HSE gives lanthanum dititanate (No. 227) (in the La2Zr2O7 lattice) a computed lowest direct band-gap energy E_dir of 4.030 eV. Experiment gives unstrained La2Ti2O7 (monoclinic perovskite, P21) a band gap of 3.8 eV.

AM05 gives WO3 (Pm-3m) a computed lowest direct band-gap energy E_dir of 1.660 eV. Experimentally, WO3 (P21/c) has a smallest direct gap of 3.5 eV (direct optical gap, photoelectrochemical).

HSE06@PBE predicts that Na3SbO4 (P-43n) (+2% biaxial strain in the (111) plane, other dimensions held) has a computed lowest direct band-gap energy E_dir of 4.025 eV.

GGA-PBE predicts that ordered Sc0.5In0.5N (No. 25) ((001) biaxial strain, ε = -1.5%) has a computed lowest direct band-gap energy E_dir of 1.327 eV.

revTPSS gives ordered Sn0.25Si0.75 (No. 160) ((0001) biaxial strain, ε = +1.5%) a computed lowest direct band-gap energy E_dir of 0.331 eV.

r²SCAN gives RbAlSiO4 (P63) a computed lowest direct band-gap energy E_dir of 5.160 eV.

GGA-PBE predicts that YCrO3 (Pnma) (spins alternating (010) planes) has a computed lowest direct band-gap energy E_dir of 1.182 eV.

PBE0@PBE gives SnSiO4 (Pmma) a computed lowest direct band-gap energy E_dir of 5.009 eV.

B3LYP predicts that K4ZnP2 (R-3m) (+4.5% biaxial strain in the (0001) plane) has a computed lowest direct band-gap energy E_dir of 2.004 eV.

LDA predicts that ordered Sc0.8Ga0.2N (No. 166) has a computed lowest direct band-gap energy E_dir of 1.209 eV.

GGA-PBE predicts that Ga3P2As (P3m1) has a computed lowest direct band-gap energy E_dir of 0.833 eV.

HSE06@PBE gives ordered Ga0.5Al0.5As (No. 8) (uniaxial strain ε = +0.8% along [100]) a computed lowest direct band-gap energy E_dir of 1.830 eV.

LDA gives ordered In0.5Ga0.5Se (No. 160) ((0001) biaxial strain, ε = -2.4%) a computed lowest direct band-gap energy E_dir of 0.621 eV.

GGA-PBEsol predicts that MgSiNSb (No. 156) (uniaxial strain ε = +1% along [0001]) (remark: doubtful: the gap is so narrow that the bands may be crossed or inverted) has a computed lowest direct band-gap energy E_dir of 0.019 eV.

HSE06@PBE predicts that Sn3GeSi2N8 (No. 44) ((010) biaxial strain, ε = -2.4%) has a computed lowest direct band-gap energy E_dir of 1.904 eV.

GGA-PBEsol predicts that KSn4P3O12 (No. 161) has a computed lowest direct band-gap energy E_dir of 3.707 eV.